Computed values

According to r2SCAN meta-GGA, Na5SbO5 (space group C2/c) has a nearest-neighbour Sb–O distance of 1.92 Å and a nearest-neighbour Na–O distance of 2.28 Å. According to r2SCAN meta-GGA, HfRhP (space group P2_1/m) has a nearest-neighbour Rh–P distance of 2.38 Å and a nearest-neighbour Hf–P distance of 2.66 Å.